DFT results

crystal & symmetry & case & functional & result & measured \\
\hline
CsGdRu4Si4 & P4/mmm, No. 123 & - & DFT (r2SCAN) & D_calc 6.43 g/cm^3; ΔE vs. competing phases 130 meV per atom; atomization energy per atom 5.46 eV/atom; Fermi-level density of states 0.49 per eV per atom & - \\
HfTiN & Pmn21 & - & DFT (r2SCAN) & D_calc 9.62 g/cm^3; ΔE vs. competing phases 50 meV per atom; atomization energy per atom 6.64 eV/atom; Fermi-level density of states 0.44 per eV per atom & - \\
B2CaO4 & Pbcn, No. 60 & - & DFT (r2SCAN) & D_calc 2.71 g/cm^3; ΔE vs. competing phases 22 meV per atom; atomization energy per atom 6.60 eV/atom & density = 2.7 g/cm³ (orthorhombic) \\
HfZrO4 & P21 & - & DFT (r2SCAN) & D_calc 8.20 g/cm^3; ΔE vs. competing phases 19 meV per atom; atomization energy per atom 7.66 eV/atom & - \\
Bi2AuTe5 & R-3m & - & r2SCAN+D4 & D_calc 8.45 g/cm^3; ΔE vs. competing phases 86 meV per atom; Fermi-level density of states 0.56 per eV per atom & - \\
Nb2Fe3Si & P63/mmc & - & DFT (r2SCAN) & D_calc 7.89 g/cm^3; atomization energy per atom 5.60 eV/atom; Fermi-level density of states 0.937 per eV per atom & - \\
Cs2TaNbN4 & I-4 & - & DFT (r2SCAN) & D_calc 5.82 g/cm^3; ΔE vs. competing phases 2 meV per atom; atomization energy per atom 5.43 eV/atom & - \\
La6O13Zn4 & Ima2, No. 46 & - & r2SCAN+U & D_calc 6.71 g/cm^3 & - \\
Cs3YAs2 & Ibam & - & DFT (r2SCAN) & D_calc 4.03 g/cm^3; ΔE vs. competing phases -1 meV per atom; atomization energy per atom 2.87 eV/atom & - \\
RbV3W6Si18N36 & P-6m2 & - & DFT (r2SCAN) & D_calc 4.79 g/cm^3; ΔE vs. competing phases 19 meV per atom; atomization energy per atom 6.12 eV/atom; Fermi-level density of states 0.11 per eV per atom & - \\
Cs6F23Te4Tl2Y & C2/m, No. 12 & - & r2SCAN+rVV10 & D_calc 4.97 g/cm^3; ΔE vs. competing phases 69 meV per atom; atomization energy per atom 3.91 eV/atom & - \\
IrLi3 & P-6m2, No. 187 & - & r2SCAN+rVV10 & D_calc 5.87 g/cm^3; atomization energy per atom 3.17 eV/atom; Fermi-level density of states 0.503 per eV per atom & - \\
BiO7TaY2 & C2221, No. 20 & - & DFT (PBEsol) & D_calc 7.56 g/cm^3; ΔE vs. competing phases -2 meV per atom & - \\
AsGaGeO6 & C2, No. 5 & - & r2SCAN+rVV10 & D_calc 4.03 g/cm^3; ΔE vs. competing phases 121 meV per atom; atomization energy per atom 4.68 eV/atom & - \\
Ga4GeSb2Te & I-42m & - & r2SCAN+rVV10 & D_calc 5.49 g/cm^3; ΔE vs. competing phases 5 meV per atom; atomization energy per atom 3.25 eV/atom & - \\
GeTi & Pnma, No. 62 & - & DFT (r2SCAN) & D_calc 6.28 g/cm^3; ΔE vs. competing phases 35 meV per atom; atomization energy per atom 4.91 eV/atom; Fermi-level density of states 0.22 per eV per atom & GeTi (orthorhombic, Pmm2): density = 5.86 g/cm³ \\
Pd3Au3Zn2Al4 & P-3m1 & - & DFT (r2SCAN) & D_calc 10.64 g/cm^3; ΔE vs. competing phases 66 meV per atom; atomization energy per atom 3.86 eV/atom; Fermi-level density of states 0.25 per eV per atom & - \\
Be4HgTe5 & I-4, No. 82 & - & r2SCAN+rVV10 & D_calc 5.93 g/cm^3; ΔE vs. competing phases 18 meV per atom; atomization energy per atom 3.25 eV/atom & - \\
FeK8O16W3 & P2/m, No. 10 & - & r2SCAN+U & D_calc 3.91 g/cm^3; ΔE vs. competing phases 25 meV per atom & - \\
NiOV3 & Cmcm, No. 63 & no spin & DFT (r2SCAN) & D_calc 6.85 g/cm^3; atomization energy per atom 5.16 eV/atom; Fermi-level density of states 0.784 per eV per atom & - \\
O13Si4V2 & C2, No. 5 & - & r2SCAN+U & D_calc 2.37 g/cm^3; ΔE vs. competing phases 39 meV per atom & - \\
Cr2Ni3O6 & C2/m, No. 12 & - & r2SCAN+U & D_calc 5.84 g/cm^3 & - \\
Cr3H3SiCO6 & P-3, No. 147 & - & r2SCAN+U+rVV10 & D_calc 3.29 g/cm^3; ΔE vs. competing phases 37 meV per atom & - \\
La3Pd3Sb4 & I-43d, No. 220 & - & r2SCAN+rVV10 & D_calc 8.13 g/cm^3; ΔE vs. competing phases 34 meV per atom; atomization energy per atom 4.83 eV/atom; Fermi-level density of states 0.73 per eV per atom & - \\